Calculated properties

N in C2/c, +2% uniaxial deformation along [001]
functional: rev-vdW-DF2
volume: 21.2 Å³ per atom